## Na2AcYS4 [P2/m, #10], under 4.5 GPa
HSE06 results
atomic volume: 22.9 Å3/atom

## Hf3Au [Pm-3n, #223]
r2SCAN+rVV10 results
atomic volume: 19.9 Å3/atom